Calculated properties

According to PBEsol, arsenic incorporated on the tellurium sublattice (next to 4 Cd) in tetragonal BeCd4Te5 [I-4, No. 82] (1 in 20) has a substitution energy of 1.36 eV.
At the r2SCAN level, a neutral zinc vacancy (site 2 of 4) in rhombohedral ZnSe [R3m, No. 160] (32-atom cell, Se-rich) shows a formation energy of 1.96 eV.
At the HSE06 level, the (110) surface plane of tetragonal Ti4WRu3 [P4/mmm, No. 123] (10.8 Å film) shows a work function of 4.57 eV.
According to PBEsol+DMFT, a sheet of CoTe [P4/nmm] (2 layers) has a theoretical band gap of 0.00 eV.